180° polarization domain wall on (31-40) in wurtzite-structure GaP, IDB* wall with one kink per 3.5 unit cells, moving by kink propagation / r²SCAN+rVV10 (remark: not checked against measurements) / DW energy: 299.3 mJ/m² / barrier to domain-wall propagation by one step, whole wall moving together: 143.9 mJ/m² / critical field for barrierless motion of the entire domain wall at 0 K: 33 MV/cm / domain-to-domain polarization change, ΔP: 189.3 μC cm⁻²
the gas-phase dissociative electron attachment e⁻ + GeH2MeCl → GeH2Me + Cl⁻ / r²SCAN-D4//ωB97X-D3(BJ) (remark: not checked against measurements) / reaction threshold energy from thermochemistry at 0 K: 0.62 eV
wurtzite AlN doped with 8.33% Y on the cation sites, cell relaxed to zero stress, single Al$_{44}$Y$_4$N$_{48}$ SQS, lowest-energy polarization inversion path found with no imposed uniformity, 48 f.u. / HSE06 on r²SCAN+rVV10 geometries (remark: not checked against measurements) / switching barrier E$_b$: 71.4 meV per formula unit
MgO in Fm-3m, Zn-for-Mg substitution (Zn$_{Mg}$) / r2SCAN / N$_{unpaired}$ (q = +1): 1 / N$_{unpaired}$ (q = 0): 0.0
bare CoSi2(111), ending in a Si-Co-Si trilayer, surface Si atom (bonded to 3 Co and 3 Si, and to O of the adsorbate; 0.1 Å below the adsorbate-free surface's top heavy atom) beside reacted CF3COOH (split into OH (on Co and Si) and C2F3O (on Co and Si)), coverage 0.91 per nm² / r²SCAN ΔSCF on r²SCAN+rVV10 geometries (remark: its lab check passed, but had no case like this; other products may be lower) / Si 2p3/2 core-level binding energy relative to E$_F$ (calibrated against one experimental peak): 99.75 eV / binding energy offset of the silicon 2p3/2 photoemission peak from the substrate's own peak: 0.36 eV / Si 2p3/2 CLS in the initial-state approximation, relative to the substrate peak: 0.30 eV / final-state term of ΔE$_B$(Si 2p3/2) relative to the substrate peak: 0.06 eV
TiCl$_4$* + AlI$_2$* → AlClI$_2$* + TiCl$_3$* on Al$_3$Ti(110) (Al termination) / r²SCAN+rVV10//rev-vdW-DF2 (remark: this method puts whole depositions too far uphill; may include the slab's own magnetism) / reaction energy for separately adsorbed reactants and products: 0.20 eV
gas-phase ion-pair formation e⁻ + AlEt → Al⁺ + C2H5⁻ + e⁻ / CCSD(T)//ωB97X-D3(BJ) (remark: not checked against measurements) / reaction threshold energy from thermochemistry at 0 K: 8.96 eV
Mo in Im-3m, in shear on (110) along [1-11], other stresses relaxed / PBEsol / shear component of the Cauchy stress at an imposed shear strain of 19.1%: 16.6 GPa / shear component of the Cauchy stress at an imposed shear strain of 21%: 16.4 GPa / shear component of the Cauchy stress at an imposed shear strain of 24.5%: 15.0 GPa